Computed values

1. ordered Cd₀.₇₅Hg₀.₂₅Te [Cm, #8], (010) face, 9.2 Å thick: DFT-PBEsol electron affinity 3.95 eV